* AuK<sub>2</sub>H (Cmcm): r²SCAN+rVV10 hole effective mass along [100] 0.51 mₑ, hole effective mass along [001] 2.7 mₑ, hole effective mass along b 8.2 mₑ
* C<sub>4</sub>H<sub>7</sub>N<sub>3</sub>O<sub>4</sub>S (P2<sub>1</sub>/c): r²SCAN+rVV10 hole effective mass along [100] 1.8 mₑ, hole effective mass along b 16 mₑ